Calculated properties

Formula	Case	Theory	Remark	ε(+1/0) − E_VBM of bixbyite In2O3 [eV]
C on O's site with added H near the interface of amorphous Al2O3 on bixbyite In2O3(001)	2.5 Å into the bixbyite In2O3 from interface 1	HSE06	one site in one model; one charge is only metastable; includes a wider rearrangement of the stack; this method missed its lab check	2.93